Crystal & Symmetry & System & Method & Remark & Result \\
\hline
Ca$_2$LaO$_6$Sb & P2$_1$/c, monoclinic & (001) surface plane, 4.1 Å thick & HSE & - & VBM depth below vacuum 4.62 eV \\
RhPdZnAl & P4mm & - & HSE & - & calculated energy band gap 0.00 eV \\
intermetallic ZrMnRh$_2$ & Fm$\bar{3}$m, cubic & (110) surface plane, 6.6 Å thick & r²SCAN & doubtful: it includes the strain energy of another functional's geometry & E$_{surf}$ 1.90 J/m^2 \\
In$_6$SSe$_3$Te$_2$ & P3m1, trigonal & Pb atom occupying an In lattice site (PbIn) (site 6 of 6), substituted fraction x = 1/18 & rev-vdW-DF2 & doubtful & substitution energy 1.01 eV \\